Relaxed structures from a DFT study of these cases, among others:
- the reaction O(surface) + 2 HBr(g) → 2 Br(surface) + H2O(g) on initially bare monoclinic WO3(001), after replacing 0.9 O per nm² by 2 Br each
- the reaction O(surface) + Br2(g) → 2 Br(surface) + 1/2 O2(g) on initially bare monoclinic WO3(001), after replacing 0.9 O per nm² by 2 Br each
- the removal of one surface atom as WO2Br2(g) on initially bare monoclinic WO3(001), after replacing 0.9 O per nm² by 2 Br each
- the reaction O(surface) + 2 HBr(g) → 2 Br(surface) + H2O(g) on initially bare monoclinic WO3(001), after replacing 1.8 O per nm² by 2 Br each
- the reaction O(surface) + Br2(g) → 2 Br(surface) + 1/2 O2(g) on initially bare monoclinic WO3(001), after replacing 1.8 O per nm² by 2 Br each
- the removal of one surface atom as WO2Br2(g) on initially bare monoclinic WO3(001), after replacing 1.8 O per nm² by 2 Br each
- the reaction O(surface) + 2 HBr(g) → 2 Br(surface) + H2O(g) on initially bare monoclinic WO3(001), after replacing 2.8 O per nm² by 2 Br each
- the reaction O(surface) + Br2(g) → 2 Br(surface) + 1/2 O2(g) on initially bare monoclinic WO3(001), after replacing 2.8 O per nm² by 2 Br each

They can include metastable forms and reference structures, such as a clean host or a free molecule. Learned potentials proposed many of the starting structures, and made any amorphous part.

The surface at one coverage (Br2O95W32), relaxed in r2SCAN+rVV10 with the first 64 atoms held:
129
Lattice="10.4162 0 0 -0.0416 10.4161 0 0 0 35" pbc="T T F"
O 4.424 1.112 2
O 9.318 1.441 2.007
O 9.612 6.32 2
O 4.089 6.649 2.007
W 4.149 1.048 3.661
W 9.277 1.123 3.662
O 8.126 4.812 3.746
O 2.88 4.854 3.699
W 4.048 6.331 3.662
W 9.336 6.256 3.661
O 2.897 10.02 3.746
O 8.067 10.062 3.699
O 2.665 2.281 3.782
O 5.561 5.127 3.781
O 7.852 7.489 3.782
O 0.332 10.335 3.781
O 7.856 2.3 4.171
O 0.109 2.528 4.24
O 5.28 2.561 4.194
O 0.368 5.108 4.168
O 2.628 7.508 4.171
O 5.297 7.737 4.24
O 0.051 7.769 4.194
O 5.555 10.316 4.168
W 1.564 3.659 4.407
W 6.673 3.763 4.408
W 6.751 8.867 4.407
W 1.444 8.971 4.408
O 9.296 0.739 5.964
O 3.805 1.02 5.976
O 4.067 5.947 5.964
O 8.992 6.228 5.976
O 1.916 3.687 6.095
O 6.723 4.072 6.104
O 7.103 8.895 6.095
O 1.494 9.28 6.104
W 4.215 0.994 7.665
W 9.344 1.102 7.664
O 0.459 2.131 7.727
O 5.624 2.179 7.667
O 8.207 2.538 7.728
O 0.05 4.708 7.725
W 9.402 6.202 7.665
W 4.115 6.31 7.664
O 5.646 7.339 7.727
O 0.395 7.387 7.667
O 2.979 7.746 7.728
O 5.237 9.916 7.725
O 3.039 2.491 8.233
O 5.211 4.751 8.222
O 2.626 5.152 8.223
O 8.226 7.699 8.233
O -0.018 9.959 8.222
O 7.813 10.36 8.223
W 1.601 3.622 8.293
W 6.707 3.693 8.293
O 7.883 5.107 8.284
W 6.788 8.83 8.293
W 1.478 8.902 8.293
O 2.654 10.315 8.284
O 4.554 1.029 9.857
O 9.432 1.367 9.868
O 9.741 6.237 9.857
O 4.203 6.575 9.868
O 6.744 3.251 9.984
O 1.205 3.576 9.986
O 1.514 8.444 9.971
O 6.398 8.786 9.986
W 9.491 0.897 11.544
W 4.153 0.957 11.546
O 3.09 4.702 11.539
W 4.24 6.119 11.548
O 8.271 9.917 11.547
O 2.72 2.103 11.604
O 8.334 4.66 11.617
O 5.763 5.095 11.612
W 9.36 6.179 11.579
O 3.116 9.846 11.563
O 0.542 10.294 11.567
O 7.931 7.331 11.663
O 7.961 2.079 12.107
O 5.29 2.505 12.094
W 6.821 3.49 12.121
O 0.527 5.118 12.087
O 2.746 7.282 12.135
O 0.083 7.708 12.129
O 5.699 10.349 12.069
O 0.133 2.438 12.188
W 1.555 3.598 12.164
O 5.32 7.66 12.16
W 1.606 8.713 12.167
W 6.73 8.823 12.17
O 9.493 0.502 13.698
O 3.88 0.871 13.709
O 4.257 5.781 13.724
O 2.019 3.575 13.839
O 9.171 6.084 13.785
O 1.673 9.188 13.838
O 6.848 3.857 13.861
O 7.077 8.852 13.867
W 9.473 0.894 15.382
W 4.268 0.969 15.394
O 5.763 2.025 15.448
W 4.201 6.158 15.411
O 0.572 7.354 15.434
O 8.385 2.37 15.472
W 9.555 6.249 15.516
O 3.137 7.619 15.517
O 0.555 1.998 15.642
O 0.267 4.67 15.57
O 5.701 7.198 15.779
O 5.35 9.895 15.763
W 6.882 3.614 15.895
O 8.025 4.962 15.928
O 8.327 7.631 15.851
O 3.217 2.361 16.014
O 5.393 4.627 15.996
W 1.633 3.535 16.125
O 2.879 5.041 16.097
W 1.659 8.833 16.142
O 0.142 9.914 16.102
O 2.864 10.239 16.148
O 8.012 10.275 16.057
W 6.839 8.757 16.178
O 1.371 3.483 17.788
O 1.699 8.372 17.763
O 6.716 8.679 17.857
Br 9.688 6.093 18.077
Br 7.013 3.011 18.223

The surface at one coverage (Br4O94W32), relaxed in r2SCAN+rVV10 with the first 64 atoms held:
130
Lattice="10.4162 0 0 -0.0416 10.4161 0 0 0 35" pbc="T T F"
O 4.424 1.112 2
O 9.318 1.441 2.007
O 9.612 6.32 2
O 4.089 6.649 2.007
W 4.149 1.048 3.661
W 9.277 1.123 3.662
O 8.126 4.812 3.746
O 2.88 4.854 3.699
W 4.048 6.331 3.662
W 9.336 6.256 3.661
O 2.897 10.02 3.746
O 8.067 10.062 3.699
O 2.665 2.281 3.782
O 5.561 5.127 3.781
O 7.852 7.489 3.782
O 0.332 10.335 3.781
O 7.856 2.3 4.171
O 0.109 2.528 4.24
O 5.28 2.561 4.194
O 0.368 5.108 4.168
O 2.628 7.508 4.171
O 5.297 7.737 4.24
O 0.051 7.769 4.194
O 5.555 10.316 4.168
W 1.564 3.659 4.407
W 6.673 3.763 4.408
W 6.751 8.867 4.407
W 1.444 8.971 4.408
O 9.296 0.739 5.964
O 3.805 1.02 5.976
O 4.067 5.947 5.964
O 8.992 6.228 5.976
O 1.916 3.687 6.095
O 6.723 4.072 6.104
O 7.103 8.895 6.095
O 1.494 9.28 6.104
W 4.215 0.994 7.665
W 9.344 1.102 7.664
O 0.459 2.131 7.727
O 5.624 2.179 7.667
O 8.207 2.538 7.728
O 0.05 4.708 7.725
W 9.402 6.202 7.665
W 4.115 6.31 7.664
O 5.646 7.339 7.727
O 0.395 7.387 7.667
O 2.979 7.746 7.728
O 5.237 9.916 7.725
O 3.039 2.491 8.233
O 5.211 4.751 8.222
O 2.626 5.152 8.223
O 8.226 7.699 8.233
O -0.018 9.959 8.222
O 7.813 10.36 8.223
W 1.601 3.622 8.293
W 6.707 3.693 8.293
O 7.883 5.107 8.284
W 6.788 8.83 8.293
W 1.478 8.902 8.293
O 2.654 10.315 8.284
O 4.554 1.029 9.857
O 9.432 1.367 9.868
O 9.741 6.237 9.857
O 4.203 6.575 9.868
O 6.734 3.26 9.981
O 1.186 3.586 9.98
O 1.492 8.46 9.973
O 6.388 8.797 9.992
W 4.115 0.972 11.538
O 3.091 4.666 11.476
W 4.21 6.099 11.538
O 3.108 9.84 11.547
W 9.466 0.918 11.574
O 2.681 2.09 11.566
O 8.329 4.673 11.637
O 5.761 5.103 11.61
W 9.342 6.193 11.576
O 7.91 7.34 11.613
O 8.26 9.925 11.557
O 0.522 10.308 11.662
O 7.931 2.097 12.062
O 5.26 2.51 12.078
W 6.788 3.502 12.12
W 1.537 3.618 12.149
O 0.529 5.145 12.095
O 2.713 7.247 12.052
O 0.064 7.723 12.139
O 5.3 7.665 12.144
W 6.697 8.825 12.108
O 5.683 10.345 12.078
O 0.116 2.473 12.183
W 1.603 8.706 12.158
O 3.835 0.912 13.683
O 4.173 5.762 13.668
O 9.384 0.691 13.761
O 2.062 3.599 13.805
O 9.133 6.135 13.773
O 7.084 8.801 13.831
O 1.806 9.075 13.84
O 6.812 3.833 13.86
W 4.272 0.902 15.361
W 4.32 6.05 15.37
W 9.665 0.859 15.513
O 0.645 2.009 15.489
O 5.71 2.025 15.494
O 0.197 4.562 15.486
W 9.635 6.096 15.482
O 0.623 7.232 15.457
O 5.743 7.198 15.496
O 5.292 9.833 15.546
O 8.362 2.429 15.618
O 3.227 7.584 15.762
O 8.357 7.66 15.834
O 0.174 9.753 15.768
W 6.979 3.533 15.894
O 5.309 4.63 15.947
O 7.941 5.028 15.896
W 6.952 8.747 15.878
O 7.894 10.262 15.871
O 2.785 5.095 16.048
O 3.226 2.371 16.055
W 1.764 3.531 16.111
W 1.778 8.712 16.13
O 2.823 10.265 16.153
O 1.375 3.476 17.748
O 1.566 8.454 17.782
Br 9.609 6.135 18.034
Br 9.545 1.05 18.059
Br 6.528 8.625 18.242
Br 6.835 3.204 18.26

The surface at one coverage (Br6O93W32), relaxed in r2SCAN+rVV10 with the first 64 atoms held:
131
Lattice="10.4162 0 0 -0.0416 10.4161 0 0 0 35" pbc="T T F"
O 4.424 1.112 2
O 9.318 1.441 2.007
O 9.612 6.32 2
O 4.089 6.649 2.007
W 4.149 1.048 3.661
W 9.277 1.123 3.662
O 8.126 4.812 3.746
O 2.88 4.854 3.699
W 4.048 6.331 3.662
W 9.336 6.256 3.661
O 2.897 10.02 3.746
O 8.067 10.062 3.699
O 2.665 2.281 3.782
O 5.561 5.127 3.781
O 7.852 7.489 3.782
O 0.332 10.335 3.781
O 7.856 2.3 4.171
O 0.109 2.528 4.24
O 5.28 2.561 4.194
O 0.368 5.108 4.168
O 2.628 7.508 4.171
O 5.297 7.737 4.24
O 0.051 7.769 4.194
O 5.555 10.316 4.168
W 1.564 3.659 4.407
W 6.673 3.763 4.408
W 6.751 8.867 4.407
W 1.444 8.971 4.408
O 9.296 0.739 5.964
O 3.805 1.02 5.976
O 4.067 5.947 5.964
O 8.992 6.228 5.976
O 1.916 3.687 6.095
O 6.723 4.072 6.104
O 7.103 8.895 6.095
O 1.494 9.28 6.104
W 4.215 0.994 7.665
W 9.344 1.102 7.664
O 0.459 2.131 7.727
O 5.624 2.179 7.667
O 8.207 2.538 7.728
O 0.05 4.708 7.725
W 9.402 6.202 7.665
W 4.115 6.31 7.664
O 5.646 7.339 7.727
O 0.395 7.387 7.667
O 2.979 7.746 7.728
O 5.237 9.916 7.725
O 3.039 2.491 8.233
O 5.211 4.751 8.222
O 2.626 5.152 8.223
O 8.226 7.699 8.233
O -0.018 9.959 8.222
O 7.813 10.36 8.223
W 1.601 3.622 8.293
W 6.707 3.693 8.293
O 7.883 5.107 8.284
W 6.788 8.83 8.293
W 1.478 8.902 8.293
O 2.654 10.315 8.284
O 4.554 1.029 9.857
O 9.432 1.367 9.868
O 9.741 6.237 9.857
O 4.203 6.575 9.868
O 6.762 3.24 9.968
O 1.204 3.578 9.989
O 1.521 8.463 9.977
O 6.388 8.786 9.99
O 3.12 4.66 11.493
O 5.793 5.109 11.542
W 4.256 6.082 11.533
O 8.291 9.897 11.534
W 9.472 0.9 11.57
W 4.155 0.998 11.572
O 2.698 2.096 11.611
O 8.369 4.651 11.63
W 9.348 6.198 11.573
O 7.892 7.305 11.598
O 3.127 9.854 11.612
O 0.549 10.325 11.625
O 5.286 2.523 12.047
O 0.567 5.16 12.038
O 0.058 7.75 12.049
O 7.959 2.072 12.126
W 6.834 3.507 12.135
W 1.536 3.625 12.113
O 2.712 7.248 12.054
O 5.296 7.672 12.149
W 1.62 8.696 12.102
W 6.71 8.814 12.093
O 5.731 10.342 12.054
O 0.126 2.492 12.163
O 4.232 5.766 13.649
O 4.021 0.926 13.726
O 9.256 6.145 13.742
O 9.487 0.646 13.754
O 1.995 3.653 13.821
O 6.775 3.946 13.811
O 7.156 8.775 13.799
O 1.684 9.011 13.836
W 4.323 6.192 15.33
W 4.467 0.872 15.455
W 9.508 1.119 15.475
O 0.683 2.025 15.525
O 5.86 2.051 15.47
O 8.407 2.532 15.456
O 0.2 4.539 15.539
W 9.621 6.057 15.491
O 0.661 7.207 15.53
O 5.856 7.162 15.459
O 5.374 9.742 15.483
O 3.254 7.633 15.576
O 3.281 2.482 15.786
O 8.479 7.693 15.797
W 7.043 8.738 15.846
O 0.126 9.799 15.85
O 2.758 10.264 15.834
O 7.905 10.296 15.82
W 1.865 3.543 15.897
O 2.771 5.129 15.947
O 7.965 5.095 15.859
W 1.627 8.86 15.888
W 6.842 3.668 16.065
O 5.27 4.705 16.101
O 7 3.311 17.708
Br 4.448 0.936 18.026
Br 9.458 1.05 18.028
Br 9.642 6.136 18.072
Br 1.536 3.364 18.241
Br 6.649 8.576 18.199
Br 1.775 8.527 18.25

The surface at one coverage (Br8O92W32), relaxed in r2SCAN+rVV10 with the first 64 atoms held:
132
Lattice="10.4162 0 0 -0.0416 10.4161 0 0 0 35" pbc="T T F"
O 4.424 1.112 2
O 9.318 1.441 2.007
O 9.612 6.32 2
O 4.089 6.649 2.007
W 4.149 1.048 3.661
W 9.277 1.123 3.662
O 8.126 4.812 3.746
O 2.88 4.854 3.699
W 4.048 6.331 3.662
W 9.336 6.256 3.661
O 2.897 10.02 3.746
O 8.067 10.062 3.699
O 2.665 2.281 3.782
O 5.561 5.127 3.781
O 7.852 7.489 3.782
O 0.332 10.335 3.781
O 7.856 2.3 4.171
O 0.109 2.528 4.24
O 5.28 2.561 4.194
O 0.368 5.108 4.168
O 2.628 7.508 4.171
O 5.297 7.737 4.24
O 0.051 7.769 4.194
O 5.555 10.316 4.168
W 1.564 3.659 4.407
W 6.673 3.763 4.408
W 6.751 8.867 4.407
W 1.444 8.971 4.408
O 9.296 0.739 5.964
O 3.805 1.02 5.976
O 4.067 5.947 5.964
O 8.992 6.228 5.976
O 1.916 3.687 6.095
O 6.723 4.072 6.104
O 7.103 8.895 6.095
O 1.494 9.28 6.104
W 4.215 0.994 7.665
W 9.344 1.102 7.664
O 0.459 2.131 7.727
O 5.624 2.179 7.667
O 8.207 2.538 7.728
O 0.05 4.708 7.725
W 9.402 6.202 7.665
W 4.115 6.31 7.664
O 5.646 7.339 7.727
O 0.395 7.387 7.667
O 2.979 7.746 7.728
O 5.237 9.916 7.725
O 3.039 2.491 8.233
O 5.211 4.751 8.222
O 2.626 5.152 8.223
O 8.226 7.699 8.233
O -0.018 9.959 8.222
O 7.813 10.36 8.223
W 1.601 3.622 8.293
W 6.707 3.693 8.293
O 7.883 5.107 8.284
W 6.788 8.83 8.293
W 1.478 8.902 8.293
O 2.654 10.315 8.284
O 4.554 1.029 9.857
O 9.432 1.367 9.868
O 9.741 6.237 9.857
O 4.203 6.575 9.868
O 6.73 3.276 9.982
O 1.223 3.563 9.991
O 1.501 8.484 9.982
O 6.41 8.771 9.991
O 3.129 4.673 11.529
O 8.316 9.881 11.529
W 4.322 0.86 11.593
W 9.299 1.021 11.588
O 8.368 4.637 11.616
W 9.51 6.068 11.593
W 4.071 6.229 11.588
O 3.139 9.845 11.616
O 2.723 2.044 11.659
O 5.758 5.176 11.661
O 7.91 7.252 11.659
O 0.529 10.384 11.661
O 7.88 2.089 12.009
O 5.262 2.549 12.046
O 0.608 5.131 12.003
O 2.651 7.297 12.009
O 0.033 7.757 12.046
O 5.795 10.339 12.003
O 0.1 2.512 12.136
W 1.648 3.449 12.083
W 6.698 3.667 12.076
O 5.288 7.72 12.136
W 6.835 8.657 12.083
W 1.469 8.875 12.076
O 9.43 0.738 13.731
O 4.073 0.918 13.737
O 4.201 5.946 13.731
O 9.261 6.126 13.737
O 1.976 3.576 13.806
O 6.856 3.868 13.815
O 7.164 8.784 13.806
O 1.627 9.075 13.815
W 4.472 0.88 15.479
W 9.503 1.124 15.475
O 0.681 2.014 15.532
O 5.903 2.013 15.511
O 8.431 2.574 15.535
O 0.171 4.538 15.538
W 9.659 6.088 15.479
W 4.274 6.332 15.475
O 0.674 7.221 15.511
O 5.868 7.222 15.532
O 3.202 7.782 15.535
O 5.359 9.746 15.538
O 3.313 2.514 15.783
O 5.286 4.601 15.786
O 2.695 5.142 15.796
O 7.926 5.139 15.821
O 8.501 7.722 15.783
O 0.057 9.809 15.787
O 2.698 10.347 15.822
O 7.882 10.35 15.796
W 1.871 3.55 15.868
W 6.834 3.72 15.87
W 7.059 8.758 15.868
W 1.605 8.928 15.87
Br 4.394 0.906 18.048
Br 9.501 1.02 18.048
Br 9.581 6.114 18.048
Br 4.273 6.228 18.048
Br 6.901 3.415 18.227
Br 1.603 3.457 18.23
Br 1.672 8.623 18.227
Br 6.79 8.665 18.23

The surface at one coverage (Br12O90W32), relaxed in r2SCAN+rVV10 with the first 64 atoms held:
134
Lattice="10.4162 0 0 -0.0416 10.4161 0 0 0 35" pbc="T T F"
O 4.424 1.112 2
O 9.318 1.441 2.007
O 9.612 6.32 2
O 4.089 6.649 2.007
W 4.149 1.048 3.661
W 9.277 1.123 3.662
O 8.126 4.812 3.746
O 2.88 4.854 3.699
W 4.048 6.331 3.662
W 9.336 6.256 3.661
O 2.897 10.02 3.746
O 8.067 10.062 3.699
O 2.665 2.281 3.782
O 5.561 5.127 3.781
O 7.852 7.489 3.782
O 0.332 10.335 3.781
O 7.856 2.3 4.171
O 0.109 2.528 4.24
O 5.28 2.561 4.194
O 0.368 5.108 4.168
O 2.628 7.508 4.171
O 5.297 7.737 4.24
O 0.051 7.769 4.194
O 5.555 10.316 4.168
W 1.564 3.659 4.407
W 6.673 3.763 4.408
W 6.751 8.867 4.407
W 1.444 8.971 4.408
O 9.296 0.739 5.964
O 3.805 1.02 5.976
O 4.067 5.947 5.964
O 8.992 6.228 5.976
O 1.916 3.687 6.095
O 6.723 4.072 6.104
O 7.103 8.895 6.095
O 1.494 9.28 6.104
W 4.215 0.994 7.665
W 9.344 1.102 7.664
O 0.459 2.131 7.727
O 5.624 2.179 7.667
O 8.207 2.538 7.728
O 0.05 4.708 7.725
W 9.402 6.202 7.665
W 4.115 6.31 7.664
O 5.646 7.339 7.727
O 0.395 7.387 7.667
O 2.979 7.746 7.728
O 5.237 9.916 7.725
O 3.039 2.491 8.233
O 5.211 4.751 8.222
O 2.626 5.152 8.223
O 8.226 7.699 8.233
O -0.018 9.959 8.222
O 7.813 10.36 8.223
W 1.601 3.622 8.293
W 6.707 3.693 8.293
O 7.883 5.107 8.284
W 6.788 8.83 8.293
W 1.478 8.902 8.293
O 2.654 10.315 8.284
O 4.554 1.029 9.857
O 9.432 1.367 9.868
O 9.741 6.237 9.857
O 4.203 6.575 9.868
O 6.757 3.212 9.966
O 1.186 3.603 9.994
O 1.551 8.398 9.966
O 6.366 8.847 9.986
O 7.868 7.346 11.438
O 0.519 10.263 11.397
O 2.707 2.103 11.51
O 8.319 4.625 11.549
O 3.047 4.713 11.509
O 5.755 5.048 11.488
W 4.277 6.082 11.548
W 9.261 6.196 11.545
O 8.22 9.934 11.529
W 9.503 0.867 11.555
W 4.131 0.996 11.558
O 3.138 9.846 11.571
O 0.077 7.69 12.045
W 1.617 8.658 12.021
O 0.151 2.42 12.146
O 5.304 2.483 12.083
W 1.502 3.641 12.081
O 5.332 7.649 12.116
W 6.711 8.838 12.142
O 7.996 2.082 12.242
W 6.845 3.474 12.165
O 0.46 5.106 12.172
O 2.756 7.269 12.177
O 5.663 10.318 12.24
O 4.413 5.75 13.639
O 8.835 6.278 13.554
O 1.506 9.361 13.639
O 9.68 0.356 13.678
O 2.11 3.452 13.744
O 3.737 1.152 13.808
O 6.698 4.065 13.813
O 7.322 8.567 13.784
O 9.75 8.418 14.852
W 3.093 2.229 15.05
W 8.45 7.203 15.031
W 0.267 10.198 15.014
O 1.37 1.243 15.052
O 4.445 3.481 15.061
W 5.245 5.24 15.112
O 6.666 6.409 15.125
O 1.976 3.515 16.353
Br 9.603 5.639 16.438
O 4.204 5.976 16.353
Br 1.878 8.766 16.395
O 9.812 0.097 16.563
O 3.398 1.569 16.698
O 7.889 8.164 16.669
O 6.103 4.487 16.861
Br 5.339 9.695 17.075
Br 8.085 2.406 17.286
O 0.745 1.811 17.999
W 2.36 2.909 17.994
O 6.161 6.855 18.136
O 3.842 3.956 18.201
W 5.188 5.336 18.173
W 7.123 8.551 18.293
W 9.66 0.846 18.363
O 8.163 10.027 18.561
Br 3.41 6.733 19.235
Br 1.085 4.374 19.423
Br 0.6 9.558 19.38
Br 8.749 7.122 19.511
Br 3.291 1.338 19.675
Br 6.272 4.416 20.093
Br 5.91 9 20.414
Br 9.203 1.928 20.499
